Computed values

LaPO4 (Cmcm) was studied in r2SCAN meta-GGA, where its formation energy equals -3.27 eV/atom. In experiments on LaPO4 (monoclinic, P21/c), the formation enthalpy is -1912.5 kJ/mol, or -3.3036 eV/atom (298 K).

Within r2SCAN meta-GGA, Rh2TaGa (I4/mmm) is found to have a formation energy of -0.72 eV/atom.